Computed values

1. diffusion of the pair of substitutional P and a vacancy on Al sites along the (211) twin boundary in θ-CuAl2: RPBE (remark: not checked against measurements) ΔE<sub>seg</sub> (reference: same defect in bulk CuAl<sub>2</sub>, negative = segregation favored) -0.60 eV